Simulation summary

At the r2SCAN meta-GGA level, triclinic LiNb3Br4 (lithium niobium bromide) in P-1 shows a formation energy of -0.72 eV per atom.

According to DFT (PBE), cubic Cs7Na5Se4 (cesium sodium selenide) in F-43m has a formation energy of -0.68 eV per atom.

At the r2SCAN meta-GGA level, CrNiGe in Pnma shows a density of 7.57 g/cm³, an energy above competing phases of -42 meV/atom, a cohesive energy of 4.22 eV/atom and a states at Fermi level of 0.68 per eV per atom.

At the DFT (PBE) level, rhombohedral TiMo4B15 (titanium molybdenum boride) in R3m shows a density of 5.88 g/cm³, an energy above competing phases of 95 meV/atom, a cohesive energy of 6.55 eV/atom and a states at Fermi level of 0.23 per eV per atom.